First-principles data

formula; symmetry; functional; remark; mixing enthalpy with respect to P3121 GeO2 and P3121 TiO2 [meV per atom]
Ti2GeO6; C2; HSE06; doubtful: it includes the strain energy of another functional's geometry; -1.341